First-principles data

[HSE06 (relaxed in HSE06)] interstitial H in non-crystalline InGaZnO₄, 168-atom model no. 7, EF = E_CBM, chemical potential from ½H₂ (remark: a learned potential made the glass; not checked against measurements; includes a lasting rearrangement of the glass): energy of formation at the most favourable site as a hydroxyl group with two neighbouring trapped electrons (charge -1) = -0.05 eV
[ωB97M(2)//PBE0-D3(BJ)] gas-phase reaction AuMe3(C2Me2) → AuMe3 + butyne, C2Me2: 2-butyne, butyne: 2-butyne (remark: this method missed its lab check): bond dissociation enthalpy (BDE) at 298 K = 93.6 kJ/mol
[RPBE on rescaled r²SCAN geometries] NbAs (space group I41md), free-standing 1.18 nm thick (001) film, 8 atomic layers, unlike faces with the top one Nb-terminated (remark: not checked against measurements): excess energy with respect to bulk at 0 K = 0.326 eV/atom, excess energy normalized by the nominal surface area at 0 K = 1.71 J/m^2
[LDA] ZnO in the B4 (wurtzite) structure, film orientation (0001), biaxial strain ε = -1% (remark: not checked against measurements): √(C33^D/ρ) = 6.78 km s⁻¹
[harmonic transition-state theory on r²SCAN+rVV10//rev-vdW-DF2] the reaction Mo(CH2CHCH2)Cp(CO)2* → Mo(cyclo[CCHCHCHCH])(CH2CHCH2)(CO)2* + H* on Mo(110) precovered with 1.1 (Cp) per nm², 1.75 nm² cell (remark: the same calculation in rev-vdW-DF2 missed its lab check on clean surfaces' barriers; it may split as it lands; may be too fast, as any rise to the separated fragments isn't counted): log10 of the forward rate constant in s⁻¹ at 200 °C = 3.9, log10 of the forward rate constant in s⁻¹ at 300 °C = 5.4, log10 of the forward rate constant in s⁻¹ at 400 °C = 6.5
[r²SCAN+rVV10] α-MoO₃(010) (initially bare) after replacement of 7.0 O/nm² with 2 F per O, reaction O(surface) + F2(g) → 2 F(surface) + 1/2 O2(g), 1.29 nm² slab cell (remark: not checked against measurements; a rebuilt layer, which a real surface needn't reach; the slab may be too thin): mean reaction energy between zero coverage and this coverage = -3.61 eV
[r²SCAN+rVV10 on rescaled rev-vdW-DF2 geometries] Ir in place of one Mo atom 5.0 Å below the Si-terminated tetragonal MoSi2(112) surface (remark: the same calculation in rev-vdW-DF2 missed its lab check on pure metals): reaction energy ΔE for host + Ir(s) → Ir-substituted host + Mo(s) = 0.53 eV
[PBEsol] amorphous SiO₂ slab bearing 4.1 OH per square nanometer of surface, band of the O-H stretch of hydrogen-bonded OH bonded to Si (the lower in wavenumber of 2 such; one mode per cell) at the reacting site after the step O-SiHCl2* + H2O → O-SiHCl(OH)* + HCl (earlier: SiHCl3 binds at O-H and loses Cl as HCl), 1.5 nm² per periodic cell (remark: not checked against measurements; one small patch, and a learned potential made the glass; the product may have lower forms): integrated IR absorption intensity per cell, polarised along the surface normal = 18 km/mol